The neutral titanium vacancy in TiNi<sub>2</sub>Al (space group P6<sub>3</sub>/mmc) (32-atom supercell, referenced to the pure elements) was studied in mBEEF (remark: doubtful: it includes the strain energy of another functional's geometry), where its E<sub>form</sub> equals 4.22 eV.

Within r2SCAN+SOC, the neutral barium vacancy in BaPt<sub>2</sub>As<sub>2</sub> (space group I4/mmm) (25-atom supercell, referenced to the pure elements) (remark: doubtful: it includes the strain energy of another functional's geometry) is found to have an E<sub>form</sub> of 4.19 eV.

Within AM05, a neutral oxygen interstitial in SrMnAsO<sub>6</sub> (space group P312) (27-atom supercell, referenced to the pure elements) (remark: doubtful: it includes the strain energy of another functional's geometry) is found to have an E<sub>form</sub> of 1.53 eV.

Neutral copper on the carbon site (site 1 of 3) in CuN<sub>3</sub>C<sub>3</sub>H<sub>4</sub>Cl (space group P-1) (24-atom supercell, referenced to the pure elements) was studied in HSE06+D3(BJ) (remark: doubtful: it includes the strain energy of another functional's geometry), where its E<sub>form</sub> equals 3.72 eV.

A neutral O interstitial in Ru5CuAl6 (space group Immm) (24-atom cell, from the pure elements) was studied in r2SCAN+rVV10, where its E<sub>form</sub> equals -0.81 eV.

The neutral aluminum vacancy (2-fold site) in FeAl<sub>5</sub> (space group I4/mcm) (Al-rich limit, 24-atom supercell) was studied in r2SCAN+rVV10, where its E<sub>form</sub> equals 1.78 eV.

Neutral gallium on the indium site in ordered In<sub>0.25</sub>Ga<sub>0.75</sub>Sb (space group P3m1) (32-atom supercell, referenced to the pure elements) was studied in PBEsol, where its E<sub>form</sub> equals -0.18 eV.

Within r²SCAN, the neutral aluminum vacancy in ordered Ga<sub>0.5</sub>Al<sub>0.5</sub>P (space group P3m1) (36-atom supercell, referenced to the pure elements) is found to have an E<sub>form</sub> of 5.39 eV.

Within r2SCAN+SOC, the neutral antimony vacancy (site 4 of 4) in ordered Ga<sub>0.25</sub>Al<sub>0.75</sub>Sb (space group Cc) (32-atom supercell, referenced to the pure elements) (remark: doubtful: it includes the strain energy of another functional's geometry) is found to have an E<sub>form</sub> of 3.78 eV.

The neutral magnesium vacancy in MgAgF<sub>4</sub> (space group P2<sub>1</sub>/c) (24-atom supercell, referenced to the pure elements) was studied in PBEsol, where its E<sub>form</sub> equals 9.09 eV.

The neutral scandium vacancy (site 3 of 3) in ordered YSc<sub>2.5</sub>In<sub>0.5</sub>N<sub>4</sub> (space group C2/m) (32-atom supercell, referenced to the pure elements) was studied in MACE-MPA-0 (machine-learned potential), where its E<sub>form</sub> equals 7.25 eV.

Neutral silicon on the gold site in V<sub>4</sub>AuSiC<sub>2</sub> (space group P-6m2) (32-atom supercell, referenced to the pure elements) was studied in PBEsol, where its E<sub>form</sub> equals -0.34 eV.

A neutral Mg interstitial in Mg3Y3Au2Al (space group P-62m) (27-atom cell, from the pure elements) was studied in SevenNet-0 (machine-learned potential), where its E<sub>form</sub> equals 1.96 eV.

Within HSE06, neutral tantalum on the selenium site (3-fold site) in Ta<sub>2</sub>SnSe<sub>4</sub> (space group Cm) (35-atom supercell, referenced to the pure elements) (remark: doubtful: it includes the strain energy of another functional's geometry) is found to have an E<sub>form</sub> of 3.52 eV.

Within HSE06, neutral titanium on the arsenic site in Ti<sub>6</sub>AuAs<sub>2</sub> (space group P31m) (27-atom supercell, referenced to the pure elements) (remark: doubtful: it includes the strain energy of another functional's geometry) is found to have an E<sub>form</sub> of 4.12 eV.

Within HSE06, the neutral silicon vacancy (site 2 of 3) in Ca<sub>2</sub>TiPt<sub>3</sub>Si<sub>4</sub> (space group P-4m2) (40-atom supercell, referenced to the pure elements) (remark: doubtful: it includes the strain energy of another functional's geometry) is found to have an E<sub>form</sub> of 1.41 eV.